Crystal, Symmetry, Case, Theory, Remark, Result
Zr3Cr2Ga6, Pmmn, -, r²SCAN, -, volume 17.1 Å³ per atom
Na3SbO4, P2/c, (0 2 1)-oriented surface, r²SCAN, -, surface energy 0.81 J/m²
MnFeB3, Cmcm, -, r²SCAN, -, largest atomic moment 2.81 μB; magnetisation 1.51 T; size of the spin polarisation at Fermi level 29 %; lead of parallel spins over the best other order 26 meV per magnetic atom
LaBiOS2, P2_1/m, (0 0 1)-oriented surface, r2SCAN+rVV10, -, surface energy 0.27 J/m²
ScMn2Ga5, P4/mmm, -, r²SCAN, the magnetic order is undecided, net moment 0.00 μB per atom
CaPtGa2, Cmcm, -, r²SCAN, -, volume 19.1 Å³ per atom
CaTh3As4, Pm-3m, -, r²SCAN, -, bulk modulus 93 GPa
MnHfF6, Fm-3m, -, r²SCAN, -, volume 17.2 Å³ per atom
Fe2Ge3O8, C2/m, -, r2SCAN+U, -, volume 10.6 Å³ per atom
LaRhIn, P-62m, -, GGA-PBEsol, -, volume 22.4 Å³ per atom
Cu2VO5, P2_1/c, -, r2SCAN+U+rVV10, -, bulk modulus 62 GPa
La2Co3, Cmce, (010) surface, r²SCAN, -, work function 2.61 eV